Computed values

crystal	space group	functional	remark	bulk-to-shear modulus ratio	longitudinal elastic wave velocity (v<sub>l</sub>) [km s⁻¹]	shear wave velocity [km s⁻¹]	Debye sound velocity v<sub>D</sub> [km s⁻¹]	Debye temperature [K]	minimum lattice thermal conductivity [W m-1 K-1]
Hf3V8Mo	P3m1	r2SCAN	metallic, and in good metals electrons carry most of the heat	18.6	4.44	0.99	1.14	136	0.57